DFT results

MnAlB in C2/m by r2SCAN meta-GGA => mean distance from Al to its 2 nearest neighbours 2.165 Å
Al2Ga2N2PAs in Amm2, 1 + 1 superlattice by r2SCAN meta-GGA => mean distance from Al to its 2 nearest neighbours 1.966 Å